formula & space group & case & method & remark & result \\
\hline
zinc oxide (ZnO) & - & Zn-site vanadium, with the pure elements as reservoirs & DFT-HSE06 & a hybrid suits this metal reservoir poorly; not checked against measurements & formation energy with Fermi level in mid gap -3.34 eV; most stable charge with Fermi level in mid gap 2 e; formation energy with Fermi level at valence band top (charge +3) -6.57 eV; formation energy with Fermi level at valence band top (charge +2) -5.88 eV; formation energy with Fermi level at valence band top (charge +1) -4.49 eV \\
Si & - & interstitial Pt atom, with the pure elements as reservoirs & rev-vdW-DF2 with HSE06 band edges & a lower state may be missing; not checked against measurements & formation energy with Fermi level in mid gap 1.28 eV; most stable charge with Fermi level in mid gap 0.00 e \\
monoclinic ZrO2 & P21/c & Gd on Zr's site, with the pure elements as reservoirs & r2SCAN with HSE06 band edges & the guest's 4f shell is frozen; not checked against measurements & formation energy with Fermi level in mid gap 1.32 eV; most stable charge with Fermi level in mid gap -1 e \\
ferroelectric orthorhombic HfO$_{2}$ & - & O-site N, on the 4a site with 3 Hf + 1 O neighbours at a mean 2.21 Å, in the growth that favours it most, with chemical potentials relative to the elements of -1.03 eV for N and -4.07 eV for O & r2SCAN with HSE06 band edges & not checked against measurements & formation energy with Fermi level in mid gap 1.53 eV \\
4H-SiC & P6$_{3}$mc, No. 186 & Si-site Ba, on the 2a site with 4 C neighbours at a mean 1.88 Å, with the pure elements as reservoirs & r2SCAN with HSE06 band edges & not converged with the cell's size; not checked against measurements & formation energy with Fermi level in mid gap 9.15 eV; most stable charge with Fermi level in mid gap 0.00 e \\
MgAl2O4 spinel & Fd-3m & Fe on Al's site, with the pure elements as reservoirs & rev-vdW-DF2 with HSE06 band edges & not checked against measurements & formation energy with Fermi level in mid gap 5.17 eV; most stable charge with Fermi level in mid gap 0.00 e \\
zinc-blende AlP & F$\bar{4}$3m, No. 216 & interstitial Mo atom, with the pure elements as reservoirs & DFT-HSE06 & a lower state may be missing; a hybrid suits this metal reservoir poorly; not checked against measurements & formation energy with Fermi level in mid gap 2.54 eV; most stable charge with Fermi level in mid gap 1 e; formation energy with Fermi level at valence band top (charge +2) 0.80 eV; formation energy with Fermi level at valence band top (charge +1) 1.40 eV; formation energy with Fermi level at valence band top (charge 0) 2.63 eV \\
zinc tin oxide (Zn$_{2}$SnO$_{4}$) & P4$_{1}$22, No. 91 & Zn-site Bi, on the 4c site with 4 O neighbours at a mean 1.99 Å, with the pure elements as reservoirs & rev-vdW-DF2 with HSE06 band edges & not checked against measurements & formation energy with Fermi level in mid gap 1.01 eV; most stable charge with Fermi level in mid gap 1 e \\
B-Ta$_{2}$O$_{5}$ & - & interstitial Pt atom, with the pure elements as reservoirs & rev-vdW-DF2 with HSE06 band edges & a lower state may be missing; an unsure finite-size correction; not checked against measurements & formation energy with Fermi level in mid gap 2.36 eV; most stable charge with Fermi level in mid gap 4 e \\
ordered Hf$_{0.5}$Zr$_{0.5}$O$_{2}$ & Cmmm, No. 65 & Hf-site Gd, with the pure elements as reservoirs & r2SCAN with HSE06 band edges & the guest's 4f shell is frozen; not checked against measurements & formation energy with Fermi level in mid gap 1.36 eV; most stable charge with Fermi level in mid gap -1 e \\
zinc telluride (ZnTe) & - & Zn-site Ti, with the pure elements as reservoirs & r2SCAN+rVV10 with HSE06 band edges & not checked against measurements & formation energy with Fermi level in mid gap 0.41 eV; most stable charge with Fermi level in mid gap 0.00 e \\
gallium arsenide (GaAs) & - & As-site Br, with the pure elements as reservoirs & DFT-HSE06 & not checked against measurements & formation energy with Fermi level in mid gap 1.18 eV; most stable charge with Fermi level in mid gap 2 e; formation energy with Fermi level at valence band top (charge +2) -0.18 eV \\